Formula	Symmetry	System	Method	Result	measured
Sc2MnFeCoAl	P21/m	1 + 1 superlattice	PET-OMat-S (machine-learned potential)	volume 14.9 Å³ per atom	-
NpAl2	P6/mmm	-	r2SCAN-L	magnetic moment 1.21 μB per atom	NpAl2 (cubic, Fd-3m): saturation moment per atom 0.533 μB (magnetization)